Simulation summary

crystal, case, theory, In–In interatomic distance [Å], d_min(In–I) [Å]
gaseous [(InI3)2]⁻, "doublet, anion of: indium triiodide dimer", ωB97X-D3(BJ), 3.930, 2.637